{"compound": "amorphous multicomponent oxide with In, Ga and Zn cations in a mole ratio of 4:2:3", "system": "nearest metal to an H on metal at an O vacancy holding one H (charge -1; with two electrons trapped on metals)", "method": "HSE06 ΔSCF on r²SCAN geometries", "remark": "not checked against measurements; a learned potential made the glass; most sites may ionize in a larger cell; some sites include a lasting rearrangement of the glass; most sites are probably less stable than at charge +1", "1σ of the In 3d CLS (N = 6 sites with In as that atom) [eV]": 0.30}
{"compound": "amorphous InGaZnO4 of low density (5.24 g/cm³)", "system": "metal atom (of those within 4 Å) whose 1s level changes most at interstitial H (charge +1)", "method": "LAK ΔSCF on r²SCAN geometries", "remark": "not checked against measurements; a learned potential made the glass; most sites include a lasting rearrangement of the glass", "1σ of the In 3d CLS (N = 7 sites with In as that atom) [eV]": 0.25}
{"compound": "non-crystalline In2O3", "system": "nearest metal to an H on metal at interstitial H (charge -1)", "method": "LAK ΔSCF on r²SCAN geometries", "remark": "not checked against measurements; a learned potential made the glass; some sites aren't minima in HSE06; some sites include a lasting rearrangement of the glass; most sites probably have a lower form", "1σ of the In 3d CLS (N = 28 sites with In as that atom) [eV]": 0.22}